Calculated properties

| Formula | Symmetry | Case | Method | Remark | Result |
|---|---|---|---|---|---|
| the gas-phase dissociative ionization e⁻ + YH(OiPr)2 → Y(OiPr)2⁺ + H + 2 e⁻ | - | - | r2SCAN-D4//ωB97X-D3(BJ) | not checked against measurements | thermochemical onset at 0 K 8.07 eV |
| a-HfO2 functionalized with OH at 6.7 groups/nm² | - | reacted Al(NMe2)3 (turned into C6H19AlN3 (with H from the slab, on Hf and O)), surface coverage 0.84 nm⁻² | r2SCAN on r2SCAN+rVV10 geometries | one small patch, and a learned potential made the glass; other products may be lower | E_vac(with adsorbate) − E_vac(without adsorbate) -0.85 eV |
| amorphous indium gallium oxide with an atomic In:Ga ratio of 2:1 | - | H atom (of a hydroxyl; nearest O at 0.986 and 1.98 Å; its O has In at 2.15 Å (which has 5 O), In at 2.20 Å (6 O), In at 2.25 Å (6 O)) at interstitial H (charge +1; as a hydroxyl; nearest metals In at 2.5 Å, In at 2.7 Å, Ga at 2.7 Å, In at 2.7 Å and In at 2.9 Å) | HSE06 on r2SCAN geometries | such values missed their lab check, which had only other elements; a learned potential made the glass | ²H NMR quadrupolar coupling parameter C_Q 0.231 MHz; EFG tensor asymmetry 0.06 |
| cubic Cu | Fm-3m, no. 225 | substitutional Ag-S pair (both on Cu sites), supercell of 108 sites, pair distance 3.59 Å, ideal sites 3.57 Å apart, 4 shared host neighbours | RPBE on rescaled r2SCAN geometries | the same calculation in r2SCAN missed its lab check on indium's pairs in Cu and Ag | Eb (positive if bound) 0.016 eV |
| Mg on Ga's site with added H near the interface of Al2O3 on Al0.25Ga0.75N(0001) | - | depth 3.5 Å in the Al0.25Ga0.75N, Ga-polar (0001) face against Al2O3, interface 1 | r²SCAN | one site in one model; its depth differs with its charge; not checked against measurements | energy required to remove the H atom to a free neutral atom at fixed defect charge 0 3.77 eV; E_bind(H) (relative to the isolated atom, εF at the VBM of Al0.25Ga0.75N, positive if exothermic) 3.77 eV; Eb vs. free H atom (EF = Ev + Eg/2 in Al0.25Ga0.75N, > 0 if bound) 2.44 eV; Eb vs. free H atom (EF = Ec of Al0.25Ga0.75N, > 0 if bound) 1.00 eV |
| rutile TiO2 | P42/mnm, no. 136 | oxygen monovacancy (V_O), total magnetic moment 0 μB for q = +2 and 1 μB for q = +1 | DD-r2SCAN | depends on the cell's size; from an extrapolated curve; such barriers missed their lab check, and real ones can be far lower | Eb,n (classical, CC diagram, q = +2 before capture) 0.05 eV; electron capture barrier from Marcus theory (initial charge state +2) 0.05 eV |
| short-circuited metal-insulator-metal stack of Rh(110), tetragonal P42/nmc HfO2(100) and Rh(110) | - | 8-cation-plane film at the polar phase's lattice, pseudocubic indices, 4-fold axis in-plane ∥ the polar phase's long axis, fcc Rh strained to fit the film, abrupt single-domain | TASK on r2SCAN+rVV10 geometries | the same calculation in HSE06 missed its lab check | average electron Schottky barrier of the top and bottom interfaces 2.72 eV; average p-type Schottky barrier height of the two interfaces 3.32 eV |
| BeO (wurtzite), Zn content 25% of cation sites | - | fully relaxed Be36Zn12O48 supercell, one special quasi-random structure | LDA | not checked against measurements | open-circuit LA velocity along c, vL^D 9.72 km/s |
| a-SiC:H with 42 at.% H (modeled as Si40C44H60) | - | reaction Si-C + HBr → Si-Br + H-C of one molecule with one Si-C bond, at one 1.88 Å bond picked as typical, with the attacked Si bonded to 3 C and 1 Si, and the leaving C to 2 H and 2 Si at angles of 101°, 113° and 116° to the bond | PBE0-D3(BJ) on r2SCAN+rVV10 geometries | not checked against measurements; the glass is a bond-switching model | pre-reaction complex (PRC) formation energy from the free gas molecule and the empty glass host 1.42 eV |
| reaction Ru(acac)2(CO)2* → Ru(acac)2(CO)* + CO* on Al-terminated RuAl(100) precovered with 14.9 Al per nm² | - | 1.61 nm² cell, acac: acetylacetonate | optB88-vdW//rev-vdW-DF2 | the same calculation in rev-vdW-DF2 missed its lab check on clean surfaces' barriers; the program warned about an electronic state; an adsorbed state may be short-lived; the layer is metastable | intrinsic activation energy of the surface step, from the adsorbed reactant 0.94 eV |
| otherwise clean InP(110) | - | reaction CH3* + H* → CH4(g) (recombinative desorption) at two top atoms that face each other across a trough (In-CH3 and P-H), 1.47 nm² cell | transition-state theory on RPBE//r2SCAN+rVV10 | r2SCAN+rVV10 missed its lab check on barriers | lg(k/s⁻¹) at 400 °C 4.0; lg(k/s⁻¹) at 550 °C 5.5; lg(k/s⁻¹) at 700 °C 6.5 |
| clean Co(0001) surface | - | Cl atom (bonded to 3 Co of the surface; one of 2 alike) of reacted AlMeCl2 (split into CH3Al (on Co) and 2 × Cl (on Co)), surface coverage 1.19 nm⁻² | PBEsol ΔSCF on r2SCAN+rVV10 geometries | not checked against measurements; other products may be lower | core-level Cl 2p3/2 binding-energy shift (relative to Cl bonded to Al in gaseous AlMeCl2, after adding the adsorbate-free surface's work function) -2.03 eV |
| amorphous mixed oxide of indium, gallium and zinc in the atomic proportions 2:1:1 | - | O atom (bonded to 2 In, 1 Ga and 1 Zn; 3.50 Å from the defect) at interstitial H (charge -1; as H on metal; nearest metals In at 1.8 Å, In at 2.1 Å, In at 2.8 Å, Ga at 3.1 Å and In at 3.2 Å) | HSE06 on r2SCAN geometries | such values missed their lab check; a learned potential made the glass; usually not the lowest form at this charge | oxygen-17 quadrupolar coupling C_Q 1.83 MHz |
| a free-standing (110) film of 6 cation layers cut from rutile (P42/mnm) TiO2 | - | 2×1 cell, bare, doped with 1 Al for Ti and 1 interstitial H per 38 Å² cell, dopants in the outermost cation layer | r2SCAN+rVV10 | not checked against measurements | solution energy (taking up corundum and H2O and giving off rutile TiO2) -0.223 eV per Al; doping-induced change in the vacuum level difference (dopant-side surface minus opposite surface) -0.87 eV |
| cubic Mo3 Si1 | Pm-3n, no. 223 | vacancy-mediated gallium diffusion, substitutional on the Mo site, paired with a Mo vacancy, chemical potentials limited by the elemental phases or spontaneous vacancy formation, competing compounds neglected | optB86b-vdW on r2SCAN geometries | the same calculation in r2SCAN missed its lab check; an upper bound; diffusion in real samples may be far faster | Mo-rich activation energy for diffusion via equilibrium vacancies 3.79 eV; Si-rich activation energy for diffusion via equilibrium vacancies 3.38 eV |
| rhombohedral Bi3 Sb1 Te6 | R-3m, no. 166 | carbon interstitial (C_i), chemically ordered alloy, elemental reservoirs (Δμi = 0 for all species) | HSE06 | a lower state may be missing; not checked against measurements | defect formation energy with EF halfway between the VBM and CBM 4.22 eV; thermodynamically stable charge state at EF = E_VBM + Eg/2 -2 e; defect formation energy at the valence band maximum (q = +4) 3.52 eV; defect formation energy at the valence band maximum (q = +1) 4.20 eV; defect formation energy at the valence band maximum (q = -2) 4.94 eV |